Computed values

Within harmonic transition-state theory on rev-vdW-DF2, the reaction (CH3)2NNH2* → CH3N(CH2)NH2* + H* on Ru(0001) precovered with 1.3 hfac per nm² (1.59 nm² cell, hfac: hexafluoroacetylacetonate) (remark: this method missed its lab check on clean surfaces' barriers; any barrier to entering the layer is left out; may be too fast, as any rise to the separated fragments isn't counted) is found to have a log10 of the reactive sticking probability at 300 °C, assuming no blocking by the layer of 0.0.
the reaction H2O2* → 2 OH* on Rh(111) precovered with 1.9 (Cp) per nm² (1.57 nm² cell) was studied in harmonic transition-state theory on optB88-vdW//rev-vdW-DF2 (remark: the same calculation in rev-vdW-DF2 missed its lab check on clean surfaces' barriers; any barrier to entering the layer is left out), where its log10 of the reactive sticking probability at 300 °C, assuming no blocking by the layer equals 0.0.
the reaction (CH3)3CNH2* → (CH3)3CNH* + H* on Mo(110) precovered with 1.8 CH2CHCHCH2 per nm² (1.12 nm² cell) was studied in harmonic transition-state theory on optB88-vdW//rev-vdW-DF2 (remark: the same calculation in rev-vdW-DF2 missed its lab check on clean surfaces' barriers; the layer has a lower arrangement that the search missed; any barrier to entering the layer is left out; may be too fast, as any rise to the separated fragments isn't counted), where its log10 of the reactive sticking probability at 300 °C, assuming no blocking by the layer equals 0.0.